Simulation summary

[SCAN] L12 Ir3V: E_f = -0.64 eV per atom
[DFT (r2SCAN)] Y2CoSn3 (space group Cm): calculated bandgap = 0.00 eV
[BEEF-vdW] PtRh2Sc (space group P4/mmm): density of states N(E) averaged over approximately EF ± 0.2 eV = 0.900 states/eV per atom, average vF = 4.213 10⁵ m/s, VRH shear modulus G = 94.10 GPa, modulus of elasticity (Hill average) = 240.6 GPa, c11 = 269.7 GPa, c12 = 133.1 GPa
[PET-MAD-S 1.6 (machine-learned potential)] WTaB (space group Cmcm): VRH shear modulus G = 168.1 GPa, modulus of elasticity (Hill average) = 408.1 GPa, ν (Hill average) = 0.214, polycrystalline longitudinal sound velocity = 5.345 km/s, polycrystalline shear wave velocity = 3.224 km/s, θD from the mean sound velocity = 453.0 K
[HLE16] NbRb2SeCl5 (space group I4mm): one-third of the trace of the high-frequency dielectric tensor = 2.920, static refractive index n(0) averaged over directions = 1.709
[hybrid DFT (HSE06)] GaAl2Zr6C3 (space group C2/m): E_f = -0.80 eV per atom
[PBEsol+D3(BJ)] InAl2B2As5 (space group Cm) (remark: doubtful: it includes the strain energy of another functional's geometry): E_f = -0.01 eV per atom
[r2SCAN+D3(BJ)] Cd2MgBeS2Se2 (space group Pm) (remark: doubtful: it includes the strain energy of another functional's geometry): E_f = -1.01 eV per atom
[DFT (PBEsol)] SbRhF6 (space group R-3): E_f = -1.89 eV per atom
[hybrid DFT (HSE06)] InMgBr2Cl (space group P4/mmm): V/N = 28.2 Å³/atom
[r2SCAN+D3(BJ)] PtSnS2TeSe (space group C2/m), uniaxial [010] strain of +1.2%: V/N = 24.1 Å³/atom
[TASK] Ga3AlAs2Sb2 (space group Pmm2), +1.6% biaxial strain in the (100) plane, other dimensions held: calculated minimum direct band gap = 0.787 eV